With r2SCAN+rVV10, we obtain for the ligand transfer Cl* + SiI(CH3)3 → I* + SiCl(CH3)3, which hands I to a top Hf atom (originally bonded to 4 O and 3 Cl) on chlorinated monoclinic HfO₂(-111) surface at a Cl coverage of 9.2 nm⁻² (1.31 nm² cell) (remark: a far lower form of the product probably exists; includes the strain of a crowded layer) a bond distance of the new I–Hf bond in the final state of 2.87 angstrom.